Calculated properties

Ti2SrCaO6 (Pmm2, #25), +1.5% uniaxial strain along [100] by PBE => longest distance from Ca to its first shell of neighbours 2.445 Å, mean transverse strain -0.644 %
CaBaSb4 (Pm, #6), +1.6% biaxial strain in the (001) plane by PBE => longest distance from Ca to its first shell of neighbours 3.669 Å, strain normal to the (001) plane -1.585 %
CaF2 (Pmc21, #26) by PBE => longest distance from Ca to its first shell of neighbours 2.438 Å
CuCa2 (Pnma, #62) by PBEsol => longest distance from Ca to its first shell of neighbours 3.298 Å
Cd4TiCaSb4 (P2/m, #10), -2.4% uniaxial strain along [010] by PBEsol => longest distance from Ca to its first shell of neighbours 3.883 Å, mean transverse strain 1.066 %
Ca2WN2 (C2/m), +3% biaxial strain in the (100) plane by PBE => longest distance from Ca to its first shell of neighbours 2.751 Å, strain normal to the (100) plane -0.967 %
Ca2SrTi3O9 (Amm2), -1.5% uniaxial strain along [100] by PBEsol => longest distance from Ca to its first shell of neighbours 2.829 Å, mean transverse strain 0.587 %
orthorhombic CaBr2 by PBEsol => longest distance from Ca to its first shell of neighbours 2.890 Å
SnCa2Sb (Amm2, #38) by PBEsol => longest distance from Ca to its first shell of neighbours 3.200 Å
CaCO3 (Pnma, #62), -1% uniaxial strain along [001] by PBE => longest distance from Ca to its first shell of neighbours 2.396 Å, mean transverse strain 0.364 %
Au2CaBaSi2 (Pmm2, #25), -1.5% uniaxial strain along [001] by PBEsol => longest distance from Ca to its first shell of neighbours 3.381 Å, mean transverse strain 0.583 %
post-perovskite IrCaO3, -1% biaxial strain in the (001) plane by PBE => longest distance from Ca to its first shell of neighbours 2.535 Å, strain normal to the (001) plane 0.588 %
diopside (MgCaSi2O6), -1% biaxial strain in the (001) plane by LDA => longest distance from Ca to its first shell of neighbours 2.611 Å, strain normal to the (001) plane 0.477 %
CrB-type CaSi, -3% uniaxial strain along [010] by PBE => longest distance from Ca to its first shell of neighbours 3.924 Å, mean transverse strain 0.699 %
InCa2 (Pnma, #62), +2% biaxial strain in the (001) plane by PBEsol => longest distance from Ca to its first shell of neighbours 4.008 Å, strain normal to the (001) plane -1.180 %
CaLi4B2O6 (Pnnm, #58) by PBE => longest distance from Ca to its first shell of neighbours 2.449 Å
CdCaBr4 (P2/m, #10), +3% uniaxial strain along [001] by PBE+D3(BJ) => longest distance from Ca to its first shell of neighbours 2.928 Å, mean transverse strain -0.885 %
CdCa5O6 (Cm, #8), -0.75% uniaxial strain along [100] by PBEsol => longest distance from Ca to its first shell of neighbours 2.389 Å, mean transverse strain 0.230 %
orthorhombic perovskite TiCaO3 by PBEsol => longest distance from Ca to its first shell of neighbours 2.655 Å
sibirskite (CaHBO3), -2% biaxial strain in the (001) plane by PBE => longest distance from Ca to its first shell of neighbours 2.411 Å, strain normal to the (001) plane 2.440 %